Calculated properties

Q: What does DD-PBE0 on HSE06 geometries give for the C_B–Mg_B complex in cubic boron nitride (charge -1, spin 1/2, about C1 symmetry, nucleus: B with 4 N at 1.56 to 1.57 Å, 2.35 Å from the atom with the most spin) (remark: this charge is never the stable one)?
A: The a_iso(¹¹B) is 17.5 MHz, the ¹¹B anisotropic hyperfine constant b (A∥ = a + 2b) is 1.17 MHz, the ¹¹B quadrupolar coupling constant CQ is -0.18 MHz and the Voronoi spin population of the atom is 0.018 electrons.